Computed values

r2SCAN predicts that an In atom (bonded to 5 O; 3.90 Å from the defect) at an O vacancy (charge +2; the missing O was bonded to 2 In and 1 Zn; nearest metals In at 2.5 Å, Zn at 2.6 Å, In at 2.7 Å, Ga at 3.3 Å and Ga at 3.6 Å) in low-density a-InGaZnO4 model with ρ = 4.75 g·cm⁻³ (remark: such values missed their lab check, which had only other elements; a learned potential made the glass; the structure isn't a minimum in HSE06; includes a lasting rearrangement of the glass; the sign means little, as η is near 1) has an indium-115 quadrupolar coupling C_Q of 124 MHz and an asymmetry ηQ of the quadrupole coupling tensor of 0.99.